r²SCAN gives the point defect Sb_{Ti} (3-fold site) in Ti2BiNaO6 (R3) (1 of 8 replaced) an a-axis lattice constant of 5.489 Å, a unit-cell edge length c of 13.65 Å, a mean distance between the dopant and its 3 nearest neighbours of 1.965 Å and a per-atom volume change ΔV/V0 of 1.013 %.
r2SCAN+rVV10 gives the point defect P_{Te} (site 3 of 6) in ordered MoTe1.5S0.5 (Cm) (x_P = 8.33%) an a-axis lattice constant of 27.96 Å, a b lattice parameter of 3.427 Å, a unit-cell edge length c of 5.955 Å, a mean distance between the dopant and its 3 nearest neighbours of 2.409 Å and a per-atom volume change ΔV/V0 of -2.805 %.
PBE predicts that the point defect Br_{S} in AlInS3 (R3c) (1 of 18 replaced) has an a-axis lattice constant of 6.403 Å, a unit-cell edge length c of 17.32 Å, a mean distance between the dopant and its 4 nearest neighbours of 2.923 Å and a per-atom volume change ΔV/V0 of 3.203 %.
PBE predicts that the point defect Sn_{Si} in Si4GeC3 (P-43m) (1 of 16 replaced) has an a-axis lattice constant of 4.726 Å, a mean distance between the dopant and its 4 nearest neighbours of 2.275 Å and a per-atom volume change ΔV/V0 of 2.587 %.
PBEsol predicts that F substituting for O in CaCl2-type GeO2 (Pnnm) (under -1% of biaxial strain in the (100) plane, 1 in 16) has an a-axis lattice constant of 4.386 Å, a b lattice parameter of 4.612 Å, a unit-cell edge length c of 2.857 Å, a mean distance between the dopant and its 3 nearest neighbours of 2.059 Å and a per-atom volume change ΔV/V0 of 2.466 %.
PBE gives the point defect Cl_{Te} in ordered CdTe0.75Se0.25 (P-43m) (1 of 12 replaced) an a-axis lattice constant of 6.524 Å, a mean distance between the dopant and its 4 nearest neighbours of 2.908 Å and a per-atom volume change ΔV/V0 of 0.422 %.
PBEsol predicts that CuMg (P4mm) has an a-axis lattice constant of 3.090 Å, a unit-cell edge length c of 9.775 Å, a ρ_calc of 4.688 g cm⁻³, a mean nearest-neighbour distance of 2.622 Å and a minimum atomic pair distance r_min of 2.482 Å.
r²SCAN gives As substituting for Si in Ta2Si (I4/mcm) (25% As) an a-axis lattice constant of 6.155 Å, a unit-cell edge length c of 5.122 Å, a mean distance between the dopant and its 10 nearest neighbours of 2.641 Å and a per-atom volume change ΔV/V0 of 0.997 %.
PBEsol predicts that Ge substituting for Sb in Sb (C2/m) (under +0.75% of biaxial strain in the (11-20) plane, 3.12% Ge) has an a-axis lattice constant of 7.527 Å, a b lattice parameter of 4.268 Å, a unit-cell edge length c of 4.474 Å, a mean distance between the dopant and its 6 nearest neighbours of 3.009 Å and a per-atom volume change ΔV/V0 of -1.062 %.
PBEsol gives Mo3W3B2P2 (Amm2) an a-axis lattice constant of 3.068 Å, a b lattice parameter of 9.756 Å, a unit-cell edge length c of 8.440 Å, a ρ_calc of 12.13 g cm⁻³, a mean nearest-neighbour distance of 2.256 Å and a mean Mo–neighbor distance (4 nearest neighbors) of 2.321 Å.
PBE gives KBa4Sb3O (Fmmm) an a-axis lattice constant of 12.63 Å, a b lattice parameter of 12.64 Å and a unit-cell edge length c of 16.73 Å.
PBEsol gives a sheet of InGaSeTe an a-axis lattice constant of 4.005 Å and a thickness between the outermost atoms of 5.200 Å.